Simulation summary

Task: estimate the DFT (r2SCAN) result for a neutral Ni vacancy (site 2 of 2) in Ni3GeSe4 (space group I-42m) (32-atom cell, from the pure elements).
Answer: formation energy E_f 0.30 eV